Simulation summary

Formula, Symmetry, Theory, Remark, Result
LaSrON, Pbcm, HSE06, -, calculated minimum direct band gap 2.07 eV; bandgap calculated with spin–orbit coupling (SOC) 2.04 eV
Na4PdGeO6, C2, r2SCAN, -, O 2p orbital occupancy per atom 5.1; occupied O 2p band centre relative to the VBM -2.35 eV
PmBr2F, R3m, HSE06, 4f levels left out, calculated band gap 4.79 eV
Bi₃Pt₄Ba₂Sb, P4̄m2, r²SCAN+rVV10, -, bare Drude plasma energy 3.80 eV; lowest bare plasma energy over all polarisations 1.88 eV; lowest-energy plasmon 11.28 eV; plasmonic figure of merit −ε′/ε″ at 633 nm 0.23; solar absorptance αs (opaque) 45 %; daylight transmission at 10 nm thickness 38 %
CaLa2S4, I-42d, r2SCAN, -, density-of-states mass of conduction electrons 0.78 m0; 300 K effective density of conduction-band states NC 1.7e+19 cm^-3; energy of the next conduction band above the lowest one 0.03 eV; effective mass of holes 1.0 m0; hole DOS effective mass 2.0 m0; effective density of states in the valence band at 300 K 7e+19 cm^-3
NiTe, R3̄m, r²SCAN+rVV10, "metallic, and in good metals electrons carry most of the heat", K/μ 2.17; longitudinal sound velocity 3.23 km s⁻¹; speed of sound (transverse waves) 1.72 km s⁻¹; vm 1.93 km s⁻¹; Debye characteristic temperature 208 K; theoretical minimum κL 0.49 W/m·K
Ga₄InIrY, P4/mmm, r2SCAN, -, volume 19.0 Å³ per atom
AuPtRh₂Sc₄, R3̄m, r2SCAN, -, volume 17.6 Å³ per atom
TaMn2Al5, I4/mmm, r2SCAN, -, K0 111 GPa
orthorhombic CsPbBr3, Pnma, r²SCAN+rVV10, -, stiffness matrix element C44 9.6 GPa; stiffness matrix element C55 8.4 GPa; stiffness matrix element C66 12.7 GPa
SrPb2(BO3)2, P-3, r²SCAN+rVV10, -, energy separation between the two highest valence bands 0.24 eV
CuEuSF, P4/nmm, r2SCAN, -, Eu magnetic moment 6.72 μB
HfGe₂, Fddd, r2SCAN, -, spectral reflectance R(λ) at 450 nm 56 %; spectral reflectance R(λ) at 550 nm 54 %; spectral reflectance R(λ) at 633 nm 56 %; spectral reflectance R(λ) at 650 nm 56 %
ZnCuIr₂Sc₄, R3̄m, r2SCAN, "metallic, and in good metals electrons carry most of the heat", K/μ 2.75; longitudinal sound velocity 4.81 km s⁻¹; speed of sound (transverse waves) 2.38 km s⁻¹; vm 2.67 km s⁻¹; Debye characteristic temperature 309 K; theoretical minimum κL 0.80 W/m·K
RuTlBrCl₆, P1, r²SCAN+rVV10, -, avg. Bader vol. (Tl) 31.3 Å^3; avg. Bader vol. (Ru) 12.4 Å^3; avg. Bader vol. (Br) 29.8 Å^3; avg. Bader vol. (Cl) 29.1 Å^3
Ca2BiFeO6, C2/m, HSE06, -, calculated band gap 2.13 eV
As₈Te₃, R3̄m, r²SCAN+rVV10, -, spectral reflectance R(λ) at 450 nm 73 %; spectral reflectance R(λ) at 550 nm 66 %; spectral reflectance R(λ) at 633 nm 65 %; spectral reflectance R(λ) at 650 nm 65 %
Ga₄CdBaO₈, Imm2, r²SCAN shifted to the HSE06 gap, -, RI (long-wavelength limit) 1.83; electronic contribution to the dielectric constant 3.36; n at 589 nm 1.87; zero-frequency electronic birefringence Δn(0) 0.025; refractive-index anisotropy at 589 nm 0.024; Abbe number 33
RhCu6Au, P4/mmm, r2SCAN, -, spectral reflectance R(λ) at 450 nm 59 %; spectral reflectance R(λ) at 550 nm 64 %; spectral reflectance R(λ) at 633 nm 67 %; spectral reflectance R(λ) at 650 nm 67 %
Al₄CuPtSr₂, Amm2, r2SCAN, -, volume 22.0 Å³ per atom
Y2ZrPd9, P4/mmm, r2SCAN, -, principal EFG component Vzz at the Zr site -0.73 ×10²¹ V/m²; asymmetry parameter η of the Zr EFG tensor 0.00; unsigned quadrupole coupling constant (QCC) of Zr 3.10 MHz; max. NQR freq. (Zr) 0.931 MHz
VF₃·2H₂O, P2₁/c, r²SCAN+U+rVV10, -, K/μ 1.37; longitudinal sound velocity 4.77 km s⁻¹; speed of sound (transverse waves) 2.90 km s⁻¹; vm 3.21 km s⁻¹; Debye characteristic temperature 459 K; theoretical minimum κL 1.4 W/m·K
ThPbRb₂Se₄, P2/m, r²SCAN+rVV10, -, formation energy from the elements -1.54 eV/atom
AlYBa₂S₅, Cmc2₁, r²SCAN+rVV10, -, stiffness matrix element C11 105 GPa; stiffness matrix element C12 30.1 GPa; stiffness matrix element C13 33.9 GPa; stiffness matrix element C22 62.2 GPa; stiffness matrix element C23 36.5 GPa; stiffness matrix element C33 64.4 GPa